We ran DFT-r2SCAN on the Ti₂AlC MAX phase(0001) surface in P6₃/mmc and found that its adsorption energy of whole H2O in r2SCAN is -0.56 eV.
We ran DFT-r2SCAN on the Sc₂OsIr(111) surface in Fm3̄m and found that its surface energy is 2.35 J/m².
When half-Heusler MgNiSb (temperature: 300) is calculated with Boltzmann equation in r2SCAN (remark: without scattering by electrons; metallic, and in good metals electrons carry most of the heat; the lattice part leaves out scattering by electrons, so may be too high), the mean lattice thermal conductivity at 300 K by the Boltzmann equation in r2SCAN is 7.60 W/(m K), the lattice thermal conductivity in its worst direction at 300 K by the Boltzmann equation in r2SCAN is 7.60 W/(m K) and the ratio of the best direction's lattice thermal conductivity to the worst's at 300 K by the Boltzmann equation in r2SCAN is 1.00.
When YTi₄N₄ in I4/m is calculated with DFT-r2SCAN, the surface energy of the lowest termination of the easiest face at the N-rich limit is 1.32 J/m² and the work function of the lowest termination of the easiest face at the N-rich limit is 2.89 eV.
When the Mn₃Ir(101̄3) surface in P6₃/mmc is calculated with DFT-r2SCAN, the surface energy is 1.97 J/m².
When SrCd₂Cl₆ in Pbcn is calculated with DFT-HSE06, the calculated band gap is 4.58 eV.
We ran DFT-r2SCAN on Gd₇Sc₈VO₁₆ in R3̄m and found that its volume is 16.9 Å³ per atom.
We ran DFT-r2SCAN on the Ti₄Nb₃Mo₂(023) surface in P1̄ and found that its work function is 4.52 eV.
We ran DFT-r2SCAN on La₃Au₉In₂ in Immm and found that its volume is 22.5 Å³ per atom.
We ran r2SCAN+rVV10 on PtC₆N₄H₁₂Cl₂ in P1̄ and found that its formation energy is -0.13 eV per atom.
When a neutral Al vacancy in ScPtAl2 in Cmcm is calculated with DFT-r2SCAN, the change of the net moment by a vacancy is 0.00 μB.
When the LiTi₃Rh₄(101̄1) surface in R3̄m is calculated with DFT-r2SCAN, the work function is 3.68 eV.
We ran DFT-r2SCAN on PtZn₄ in I4/m and found that its density is 10.86 g/cm³, its energy above competing phases is 25 meV/atom, its cohesive energy is 2.66 eV/atom and its states at Fermi level is 0.21 per eV per atom.
We ran r2SCAN, against HSE06's band edges on an As antisite on the Sn site (AsSn) in Be₂SnSiAs₄ in I4̄ and found that its defect's donor level, below the conduction-band bottom is 0.57 eV, its defect's deepest level, from the nearer band edge is 0.57 eV, its peak of the defect's emission is 0.63 eV and its defect's classical barrier to capture is 0.90 eV.
We ran DFT-r2SCAN on Mg₄GeSi in R3̄m and found that its density is 2.58 g/cm³, its energy above competing phases is 0 meV/atom and its cohesive energy is 2.85 eV/atom.
We ran the study of adsorption in HSE06+D4 (starting from r2SCAN's structures) on the (010) surface of Y2O2(O2) in C2/m (slab: large) and found that its adsorption energy of OH by HSE06+D4 is 0.47 eV.